Calculated properties

When an m-Hf0.5Zr0.5O2 (010) slab in vacuum (P21/c, 6 cation layers) (alternating planes of hafnium and zirconium, subjected to a biaxial strain of +1.5%, pristine surfaces) is calculated with r2SCAN+rVV10 (remark: not checked against measurements), the effective coordination number in cation layer 1 from the surface, averaged over both faces is 5.25, the effective coordination number in cation layer 2 from the surface, averaged over both faces is 6.5 and the effective coordination number in cation layer 3 from the surface, averaged over both faces is 6.5.

When polar orthorhombic (Pca21) Hf0.5Zr0.5O2 with Ca on 6.25% of the cation sites and W on 6.25% of the cation sites (stress-free, one quasi-random Hf14Zr14Ca2W2O64 cell) is calculated with HSE06, the average clamped static dielectric constant is 24.6, the ε11^S (static, a = long axis) is 20.7, the b-axis static k value at fixed strain is 27.0 and the static dielectric tensor component ε33 at fixed strain, with 3 along the polar axis c is 26.1.

We ran r²SCAN on a Ga atom (neighbours O at 1.76, 1.86, 1.90 and 2.13 Å; nearest metal Zn at 2.76 Å; 2.57 Å from the defect) at an O vacancy (charge +2; the missing O was bonded to 1 In and 2 Ga; nearest metals In at 2.1 Å, Ga at 2.6 Å, Ga at 2.6 Å, In at 3.3 Å and Zn at 3.4 Å) in underdense amorphous InGaZnO4 of density 5.53 g/cm³ (remark: such values missed their lab check; a learned potential made the glass) and found that its ⁷¹Ga quadrupolar coupling constant C_Q is 42.5 MHz and its quadrupolar asymmetry is 0.73.

When gaseous IrCp(C2Me2)⁺ (cation of: (2-butyne)(cyclopentadienyl)iridium) is calculated with ωB97M-V//ωB97X-D3(BJ), the spin multiplicity of the ground state is 2.

When an In atom (neighbours O at 2.14, 2.15, 2.17, 2.19, 2.34 and 2.36 Å; nearest metal Zn at 2.93 Å) in amorphous indium gallium zinc oxide with an atomic ratio of In:Ga:Zn = 1:2:1 (melt-quench model no. 2, without defects) is calculated with HSE06 ΔSCF on r2SCAN geometries (remark: not checked against measurements; a learned potential made the glass), the In 3d XPS binding energy shift vs. the mean over In atoms in the defect-free film is 0.04 eV.

When the reaction Al(CH3)* + H* → Al* + CH4* on Mo(111) is calculated with harmonic transition-state theory on optB88-vdW//rev-vdW-DF2 (remark: the same calculation in rev-vdW-DF2 missed its lab check on barriers), the log10 k_fwd (s⁻¹ per site, unit coverages) at 200 °C is 4.4, the log10 k_fwd (s⁻¹ per site, unit coverages) at 300 °C is 5.9, the log10 k_fwd (s⁻¹ per site, unit coverages) at 400 °C is 7.0 and the lg(k_rev/s⁻¹) at 300 °C, site-normalised, unit coverages is 6.1.

We ran HSE06 on the Au_Si defect in α-Si3N4 (substitutional on Wyckoff letter c (multiplicity 6), nitrogen coordination number 4, mean neighbour distance 1.74 Å) and found that its shortest Au–N bond length, q = -1 is 1.99 Å, its off-centre displacement of the Au atom at charge -1 is 0.37 Å, its shortest Au–N bond length, q = -2 is 2.02 Å, its off-centre displacement of the Au atom at charge -2 is 0.38 Å, its shortest Au–N bond length, q = -3 is 2.03 Å and its off-centre displacement of the Au atom at charge -3 is 0.85 Å.

When Si migration by the vacancy mechanism in ZrN (Fm-3m) (on Zr's site, paired with a vacancy of Zr) is calculated with optB86b-vdW on r2SCAN geometries (remark: not checked against measurements; activation energies built on it missed their lab check), the activation energy for migration in three dimensions is 4.00 eV and the highest transition-state energy among the impurity hops, referenced to the ground-state impurity–vacancy complex is 1.24 eV.

When gaseous HfO (name: hafnium monoxide) is calculated with r2SCAN-D4//ωB97X-D3(BJ) (remark: not checked against measurements; includes a large, rough spin-orbit shift), the EA (vertical) is 0.94 eV, the adiabatic electron affinity Eea is 0.99 eV and the E(neutral) − E(anion) at the anion's equilibrium geometry is 1.09 eV.

When dicobalt hexacarbonyl tert-butylacetylene adsorbed on Si(100)-(2×1), with one H on each dimer atom (not dissociated, surface concentration 0.42E14 cm-2) is calculated with HSE06-D3//r2SCAN+rVV10 (remark: not checked against measurements), the adsorption energy, defined as E(adsorbate/surface) − E(surface) − E(free adsorbate) is -0.73 eV.

When As on In's site in zinc-blende InP (F-43m) (charge +2, no free-carrier scattering, 1e20 defects/cm³, 300 K, relaxation-time approximation) is calculated with r2SCAN + T-matrix and Boltzmann transport (remark: this method missed its lab check on dopants that give free carriers; the defect's scattering is probably a little low), the phonon frequency at 50% cumulative lattice thermal conductivity is 1.2 THz and the phonon mean free path ℓ at which the normalised accumulated κ is 50% is 670 nm.

When the reaction Ru(tmm)(CO)3 → Ru(tmm)(CO)2* + CO (Ru(tmm)(CO)3 = tricarbonyl(trimethylenemethane)ruthenium) at a full inhibitor layer of 2,2,6,6-tetramethyl-3,5-heptanedione (enol) (bound by Hthd + OH* → C11H19O2* + H2O; 1.4 per nm²), less one molecule per cell, on amorphous SiO2 with 4.1 OH per nm² (1.45 nm² cell) is calculated with optB88-vdW//r2SCAN+rVV10 (remark: not checked against measurements; one patch of a glass that a learned potential made; the slab has a lower form), the reaction energy to the adsorbed products, relative to the separated reactants is 0.23 eV and the ΔE, separated reactants → separated products is 0.60 eV.

We ran r2SCAN + dilute-defect thermodynamics on off-center Hf on Si's site in hafnium silicide HfSi2 (Cmcm) (Si (4c), 1NN: Si, 2.39 Å) (remark: not checked against measurements) and found that its effective defect formation energy in the stoichiometric compound at low temperature is 3.48 eV.

When the gas-phase dissociative electron attachment e⁻ + InH(OMe)2 → In(OMe)2 + H⁻ is calculated with B2GP-PLYP-D3(BJ)//ωB97X-D3(BJ) (remark: not checked against measurements), the thermochemical threshold at 0 K is 2.26 eV.

We ran optB88-vdW//rev-vdW-DF2 on Mo(NH3)Br2* dissociation to Mo(NH3)Br* and Br* on the Mo/N termination of β-Mo2N(001) (remark: the same calculation in rev-vdW-DF2 missed its lab check) and found that its activation energy from the adsorbed reactant is 0.58 eV.

When gaseous RhCl(NH2) (name: amidochlororhodium) is calculated with ωB97X-D3(BJ) (remark: a ground state's spin is unsure), the vibrational zero-point energy is 0.728 eV, the smallest harmonic wavenumber is 97 cm-1 and the highest normal-mode frequency (harmonic) is 3587 cm-1.